Simulation summary

- MnGe4Se5, (100)-cut slab, thickness ~9 Å, Pb replacing the outermost Ge atoms: r²SCAN E_vac − E_CBM 2.90 eV